1. RaMnSeO6 (#149), at p = 6 GPa: DFT (PBEsol) largest spin moment on one atom 2.594 μB